First-principles data

* LiScSTe in Pmm2: r2SCAN0 (remark: doubtful: the step to a band edge, which was taken from another method's bands, may not hold here) computed minimum vertical band gap 1.713 eV
* MgFe4Ag3O8 in C2/m: r²SCAN total magnetic moment per atom 0.6 Bohr magnetons per atom
* CrAlHfN3 in I4mm: SCAN (remark: doubtful: the cell isn't fully relaxed) E_f -1.3 eV/atom
* romarchite (SnO), (001)-plane biaxial strain: +3%: rev-vdW-DF2 perpendicular strain ε⊥ along the (001) normal -2.549 %
* Ni5Cu3Sn4 in P3m1: GGA-PBEsol ρ 9.526 g cm⁻³, mean nearest-neighbor separation 2.547 Å, a-axis lattice constant 4.256 Å, lattice parameter c 10.66 Å, average nearest-neighbor distance at the 14-coordinate Sn site 2.836 Å
* Ca3Pb in Pm-3m, +1.6% uniaxial strain along [001], other dimensions held: r²SCAN (remark: doubtful: differences from other cells or methods may come from unequal k-meshes, smearings or other settings) DOS near EF (about ±0.2 eV) 0.149 states/eV per atom, total energy per atom referenced to zero strain 3.500 meV/atom, uniaxial stress σ (positive in tension) 0.970 GPa
* PdNi3Ge2Si2 in Pm, 2.5 GPa: GGA-PBEsol a-axis lattice constant 5.362 Å, unit cell dimension b 3.370 Å, lattice parameter c 5.752 Å, ρ 7.732 g cm⁻³, mean nearest-neighbor separation 2.327 Å, shortest Pd–X distance (X in the first shell) 2.424 Å
* GeCO4 in P4/nbm, lattice fixed to that of SnCO4: DFT-LDA (remark: doubtful) DOS near EF (about ±0.4 eV) 0.566 states/eV per atom
* 1T-TaSe2 in P-3m1: PBE+D3(BJ) E_f -0.8 eV/atom
* In5P4As in I-4m2, -1.5% biaxial strain in the (001) plane: PET-MAD-S 1.6+D3(BJ) (machine-learned potential) total energy per atom referenced to zero strain 2.894 meV/atom, average in-plane normal stress (+ tensile, − compressive) -1.215 GPa
* ScCu2InO4 in P-3m1, +2% uniaxial strain along [1-100]: GGA-PBE a-axis lattice constant 3.348 Å, lattice parameter c 11.54 Å, ρ 5.270 g cm⁻³, mean nearest-neighbor separation 1.926 Å, shortest Sc–X distance (X in the first shell) 2.152 Å, longest Sc–neighbour distance in the first coordination sphere 2.178 Å
* Mn3CoF8 in P-4: PBE+U mean atomic volume 12 Å3/atom